Computed values

a-InGaZnO₄ model prepared by cooling at 270 K/ps, metal with a share of the trapped electrons at interstitial H (charge -1; with two electrons trapped on metals) by LAK ΔSCF on r2SCAN geometries (remark: not checked against measurements; a learned potential made the glass; some sites may ionize in a larger cell; some sites aren't minima in HSE06; some sites include a lasting rearrangement of the glass; most sites are probably less stable than at charge +1) -> In 3d XPS BE shift variability between sites where the probed atom is In (1 SD, n = 38) 0.26 eV